[r2SCAN+rVV10] W_2 on clean IrO2(110), lowest-energy geometry found, no chemical reaction with the support (remark: this method missed its lab check; may include a change of the surface itself; rests on an intact structure that is metastable against reacting with the surface; the thin slab distorts): Eb = [n E_adatom/slab − E_cluster/slab − (n − 1) E_slab]/n = 0.44 eV, energy required to detach a single atom from the cluster onto the bare surface as an isolated adatom = 0.88 eV
[r2SCAN+rVV10] 4-atom Bi cluster on the Pt(111) surface, lowest-energy geometry found, no chemical reaction with the support (remark: this method missed its lab check; the program warned about an electronic state): Eb = [n E_adatom/slab − E_cluster/slab − (n − 1) E_slab]/n = -0.36 eV, Eb/n relative to isolated gas-phase atoms (positive = bound) = 4.26 eV, dissociation energy into adsorbed 2-atom and 2-atom clusters = -0.55 eV
[r2SCAN+rVV10] 3-atom Re cluster on the Ti(0001) surface, lowest-energy geometry found, no chemical reaction with the support (remark: this method missed its lab check; the slab's magnetism may be an artefact): Eb = [n E_adatom/slab − E_cluster/slab − (n − 1) E_slab]/n = 0.36 eV, energy required to detach a single atom from the cluster onto the bare surface as an isolated adatom = 0.64 eV, ΔE per atom relative to bulk metal = 1.39 eV, Eb/n relative to isolated gas-phase atoms (positive = bound) = 6.57 eV
[RPBE] Pt cluster with 2 atoms on θ-TaN(0001), the next N sites being fully occupied by NH, lowest-energy geometry found, no chemical reaction with the support (remark: the same calculation in r2SCAN+rVV10 missed its lab check; another search's cluster is lower in this method; rests on an intact structure that is metastable against reacting with the surface; an idealized termination): Eb = [n E_adatom/slab − E_cluster/slab − (n − 1) E_slab]/n = 1.05 eV, energy required to detach a single atom from the cluster onto the bare surface as an isolated adatom = 2.10 eV, ΔE per atom relative to bulk metal = 2.61 eV, Eb/n relative to isolated gas-phase atoms (positive = bound) = 2.22 eV
[DFT-PBEsol] Mg cluster of 3 atoms on the Si(111) surface, each top Si site bearing a single CH3, lowest-energy geometry found, no chemical reaction with the support (remark: the same calculation in r2SCAN+rVV10 missed its lab check): Eb = [n E_adatom/slab − E_cluster/slab − (n − 1) E_slab]/n = 0.25 eV, energy required to detach a single atom from the cluster onto the bare surface as an isolated adatom = 0.55 eV, ΔE per atom relative to bulk metal = 1.42 eV, Eb/n relative to isolated gas-phase atoms (positive = bound) = 0.30 eV
[rev-vdW-DF2] 2-atom cobalt cluster adsorbed on the α-cristobalite SiO2(101) surface bearing 2.4 trimethylsiloxy and 2.4 OH groups per nm², lowest-energy geometry found, no chemical reaction with the support (remark: the same calculation in r2SCAN+rVV10 missed its lab check; may include a change of the surface itself; an atom lies within the surface; rests on an intact structure that is metastable against reacting with the surface): Eb = [n E_adatom/slab − E_cluster/slab − (n − 1) E_slab]/n = 1.26 eV, energy required to detach a single atom from the cluster onto the bare surface as an isolated adatom = 2.51 eV
[rev-vdW-DF2] Bi_4 on clean GaN(10-10), lowest-energy geometry found, no chemical reaction with the support (remark: the same calculation in r2SCAN+rVV10 missed its lab check): Eb = [n E_adatom/slab − E_cluster/slab − (n − 1) E_slab]/n = 0.92 eV, energy required to detach a single atom from the cluster onto the bare surface as an isolated adatom = 1.75 eV, Eb/n relative to isolated gas-phase atoms (positive = bound) = 3.19 eV, dissociation energy into adsorbed 2-atom and 2-atom clusters = 0.75 eV
[DFT-PBEsol] Sb_5 on single-layer MoTe2, lowest-energy geometry found, no chemical reaction with the support (remark: the same calculation in r2SCAN+rVV10 missed its lab check): Eb = [n E_adatom/slab − E_cluster/slab − (n − 1) E_slab]/n = 1.97 eV, energy required to detach a single atom from the cluster onto the bare surface as an isolated adatom = 1.46 eV, Eb/n relative to isolated gas-phase atoms (positive = bound) = 2.58 eV, dissociation energy into adsorbed 3-atom and 2-atom clusters = 2.37 eV